First-principles data

Calculations on the elementary step CH3Cl* → CH3* + Cl* over the silicon-terminated (021) facet of C49-phase TiSi2 (axis convention a < c < b) with harmonic transition-state theory on RPBE//rev-vdW-DF2 yield a log₁₀ of the forward rate constant kf (s⁻¹) at 200 °C of 5.9, a log₁₀ of the forward rate constant kf (s⁻¹) at 300 °C of 7.0, a log₁₀ of the forward rate constant kf (s⁻¹) at 400 °C of 7.9, a log10 kb (s⁻¹ per site, unit coverages) at 300 °C of -7.2 and a log10 of the fraction of gas-phase collisions with the surface that lead to reaction at 300 °C of -8.1.
With DLPNO-CCSD(T)/CBS//B3LYP-D4 plus ωB97M-V/SMD solvation, we obtain for the solution-phase reaction Ta(O)(OH)2(OTa(O)(OH)2) + H2SO4 = Ta(O)(OH)2(OS(O)2(OH)) + Ta(O)(OH)3 (as written, in water) (un-ionized molecules at 1 M in pure water, without explicit solvation) (remark: checked against only a few measurements) a G(products) − G(reactants) at 25 °C of 8.6 kJ mol⁻¹.
Calculations on the reaction CH3C* → CH3* + C* on N-terminated ε-TaN(10-11) with harmonic transition-state theory on rev-vdW-DF2 (remark: this method missed its lab check on barriers) yield a log₁₀ of the forward rate constant kf (s⁻¹) at 200 °C of -5.1, a log₁₀ of the forward rate constant kf (s⁻¹) at 300 °C of -2.0, a log₁₀ of the forward rate constant kf (s⁻¹) at 400 °C of 0.3 and a log10 kb (s⁻¹ per site, unit coverages) at 300 °C of 2.8.
With scalar-relativistic r2SCAN, we obtain for an isolated system of one neutral rubidium atom and one neutral yttrium atom (spin treatment: unrestricted, state: lowest found) an expectation value of S² at a separation of 0.7 Å of 0.00, an expectation value of S² at a separation of 0.8 Å of 0.00, an expectation value of S² at a separation of 0.9 Å of 2.01, an expectation value of S² at a separation of 1 Å of 0.00, an expectation value of S² at a separation of 1.1 Å of 0.00 and an expectation value of S² at a separation of 1.2 Å of 1.01.
Calculations on a fully strained (unrelaxed in-plane) epitaxial Nb layer on Pd(110) with r2SCAN+rVV10 (remark: this method missed its lab check on wetting; the slab's magnetism may be an artefact) yield a burial energy per atom of the first monolayer, below the substrate's top layer of -0.99 eV.
With a collision-limit estimate on ωB97M(2)//PBE0-D3(BJ), we obtain for the gas-phase reaction SiH2I2 → SiH2I + I (remark: not checked against measurements) an upper-limit estimate of log10(k∞ / s⁻¹) at T = 200 °C of -16.4, an upper-limit estimate of log10(k∞ / s⁻¹) at T = 300 °C of -10.6 and an upper-limit estimate of log10(k∞ / s⁻¹) at T = 400 °C of -6.5.
With DLPNO-CCSD(T)/CBS//B3LYP-D4 plus ωB97M-V/SMD solvation, we obtain for the aqueous cleavage of the Si-O bond of Si(OH)2(O⁻)-OSiH3 (a cluster model of SiO2 in an alkali) by OH⁻ (3 extra explicit H2O, [etchant] = 1 M, associative pathway) (remark: this method missed its lab check; continuum solvation is poor at so high a charge) a ΔG of the reactant complex vs. separated reactants (25 °C) of 3.1 kJ mol⁻¹, a G(TS1) − G(separated reactants) for Si–O formation at 25 °C of 61.3 kJ mol⁻¹, a ΔG(separated reactants → intermediate adduct) at 25 °C of 44.4 kJ mol⁻¹, a ΔG(isolated reactants → transition state 2) for cleavage of the Si–O bond at 25 °C of 43.8 kJ mol⁻¹ and a Gibbs energy ΔG of the post-reactive complex relative to the reactants at infinite separation (25 °C) of -6.4 kJ mol⁻¹.
Calculations on one HF molecule in FSG (SiOF) with 7 at.% F (modeled as Si36F8O68) with transition-state theory on rev-vdW-DF2 on r2SCAN+rVV10 geometries (remark: not checked against measurements; the glass is a bond-switching model; uncertain by an order of magnitude or more; a real film may be far more permeable; in some cells the gas only turns or shifts at the saddle) yield a log10 permeability in mol/(m s Pa) at 200 °C (dilute-gas limit, median of 5 cells) of -15.4, a log10 permeability in mol/(m s Pa) at 400 °C (dilute-gas limit, median of 5 cells) of -15.2 and a log10 permeability in mol/(m s Pa) at 900 °C (dilute-gas limit, median of 5 cells) of -14.9.
With r2SCAN+rVV10, we obtain for the reaction P-O + HF → P-F + H-O of one molecule with one P-O bond in phosphosilicate glass (PSG) with P:Si = 1:8 (Si32P4O74 model) (at the transition state for a representative 1.56 Å P–O bond, attacked P coordinated by 4 O, leaving O by 1 P and 1 Si at 143° to the bond) (remark: the glass is a bond-switching model; other bonds change too; the highest of 3 saddles; the H passes by way of another atom; a higher saddle may lie on the way) a magnitude of the imaginary frequency with all other glass atoms fixed of 173 cm^-1, a P···O separation of the attacked centre and the leaving atom of 2.23 Å, an internuclear distance r between the attacked phosphorus and the fluorine of the attacking molecule of 1.56 Å, an internuclear distance r from the transferred H to the F of the attacking molecule of 3.17 Å and a distance between the leaving O and the transferred H of 1.52 Å.
With detailed balance with unit sticking on optB88-vdW//rev-vdW-DF2, we obtain for Mo(C6H6)2 on tetragonal MoSi2(112) with Si termination (remark: the same calculation in rev-vdW-DF2 missed its lab check on binding energies) a common logarithm of the desorption rate coefficient k_des in s⁻¹ at 200 °C of 5.5, a common logarithm of the desorption rate coefficient k_des in s⁻¹ at 300 °C of 7.4 and a common logarithm of the desorption rate coefficient k_des in s⁻¹ at 400 °C of 8.7.
Calculations on an O atom (bonded to 1 In and 2 Ga at 1.89 to 2.12 Å) in amorphous InGaZnO4 of low density (4.75 g/cm³) (defect-free, quenched sample 5) with HSE06 on r2SCAN geometries (remark: such values missed their lab check; a learned potential made the glass) yield a C_Q(¹⁷O) of 5.21 MHz.
Calculations on the gas-phase dissociative electron attachment e⁻ + Ti(NEt2)2 → Ti(NEt2) + NEt2⁻ with B2GP-PLYP-D3(BJ)//ωB97X-D3(BJ) (remark: not checked against measurements; a ground state's spin is unsure; an electronic state is unsure) yield a thermochemical onset at 0 K of 2.98 eV.
Calculations on H2S on an unpassivated Si0.5Ge0.5(100) film surface, buckled dimers, primitive (2×2) reconstruction (coverage 0.82 per nm², reacted: split into SH (on Si) and H (on Ge), 1 S-H bond opened) with ωB97M-V//r2SCAN+rVV10 (remark: the same calculation in r2SCAN+rVV10 missed its lab check; one random arrangement of the alloy; other products may be lower) yield an E_ads for reactive adsorption from the gas phase (negative if exothermic) of -2.28 eV.
Calculations on an O atom (bonded to 3 Ga; 3.38 Å from the defect) at an O vacancy holding one H (charge +1; as H on metal; the missing O was bonded to 1 In and 3 Ga; nearest metals Ga at 2.1 Å, Ga at 2.1 Å, In at 2.2 Å, Ga at 2.4 Å and Ga at 3.2 Å) in amorphous InGaO_x (In/Ga = 1/2) with r²SCAN (remark: such values missed their lab check; a learned potential made the glass) yield a C_Q(¹⁷O) of 3.87 MHz and a quadrupolar asymmetry of 0.34.
With ωB97M-V//ωB97X-D3(BJ), we obtain for the gas-phase dissociative electron attachment e⁻ + InMe2(nBu) → InMe(nBu) + CH3⁻ (remark: not checked against measurements) a thermochemical onset at 0 K of 2.70 eV.
With DD-PBE0 on HSE06 geometries, we obtain for Al on Ga's site next to interstitial O in β-Ga2O3 [C2/m] (charge +1, spin 1/2, on the Ga site with 6 O at a mean 2.00 Å, about C1 symmetry, nucleus: Ga with 4 O at 1.79 to 2.06 Å, 2.41 Å from the atom with the most spin) an e²qQ/h for ⁶⁹Ga of 78.1 MHz and a ∫(ρ↑ − ρ↓) dV over the atom's Voronoi cell of -0.002 electrons.
With PBE0-D3(BJ) on r2SCAN+rVV10 geometries, we obtain for the reaction P=O + H2O → P(OH)-OH of one molecule with one P=O bond in borophosphosilicate glass with three B and two P to 14 Si (modelled as Si28B6P4O75) (at one 1.45 Å bond picked as typical, with the attacked P bonded to O at 1.45, O at 1.57, O at 1.57 and O at 1.58 Å, and the double bond's O to P at 1.45 Å, the 1st of 2 such) (remark: barely checked against measurements; the glass is a bond-switching model; other bonds change too; probably about 0.2 eV too low, to judge by coupled cluster on molecules; includes the molecule's move from another atom, where it may react more easily) a reaction barrier measured from the molecule's most stable state beside the bond of 1.57 eV.
Calculations on SiCl4 adsorbed on dried a-SiO2 with strained, exposed Si sites and 1.4 free OH/nm² (A = 1.45 nm², P = 10 Pa) with transition-state theory on HSE06-D3(BJ)//r2SCAN+rVV10 (remark: not checked against measurements; one patch of a glass that a learned potential made; the slab has a lower form) yield a log10(equilibrium coverage) of the molecularly adsorbed species at 250 °C, as a fraction of sites and with reactions neglected of -5.9.
With RPBE on r2SCAN+rVV10 geometries, we obtain for a lone tin (Sn) atom on free-standing monolayer hexagonal BN with a single B vacancy whose 3 surrounding atoms are O-substituted (remark: not checked against measurements; assumes that the spin changes freely) an out-of-plane migration barrier through the layer from the landing site of 4.53 eV.
Calculations on gaseous Ge(SH)2 (name: bis(sulfanyl)germanium) with ωB97X-D3(BJ) yield a Ge–S distance (center to ligand) of 2.219 Å and a sulfur–germanium–sulfur angle of 94 °.
With B2GP-PLYP-D3(BJ)//ωB97X-D3(BJ), we obtain for electron-impact ion-pair formation from gas-phase NI3 giving NI2⁺ and I⁻ (remark: not checked against measurements; a ground state's spin is unsure) a thermochemical onset at 0 K of 7.03 eV.
With ωB97X-D3(BJ), we obtain for gaseous GeClI2⁻ (singlet, anion of: chlorodiiodogermyl radical) a Ge-Cl internuclear distance of 2.272 Å, a Ge–I distance (center to ligand) of 2.649 Å, a Cl–Ge–I angle of 97 ° and an iodine–germanium–iodine angle of 98 °.
With r2SCAN+rVV10//rev-vdW-DF2, we obtain for the reaction H2* + Cl* → HCl* + H* on Ru/Si-terminated CsCl-type RuSi(110) (remark: the same calculation in rev-vdW-DF2 missed its lab check) an activation energy relative to the separately adsorbed reactants of 0.84 eV.
With HSE06-D3(BJ)//r2SCAN+rVV10, we obtain for the etch step (*Si)2(*SiH)Si(OH) + H2O(g) + H2O(g) → (*Si)(*SiH)Si(OH)2 + *SiH + H2O(g) (H2O breaking the Si-Si back bond, with a second H2O as the proton's relay) on Si(100) 2×1 with both atoms of every dimer bearing one H (1.18 nm^2 surface supercell) (remark: not checked against measurements) a total adsorption energy of both molecules before reaction, negative if bound of -0.89 eV, a reaction energy from the separated reactants to the separated products of -0.20 eV, a reaction energy from the separated reactants to the separated products, at the best site found of -0.25 eV, a reaction energy from the separated reactants to the adsorbed products, before desorption of -0.58 eV and an E_des of the gaseous product of 0.38 eV.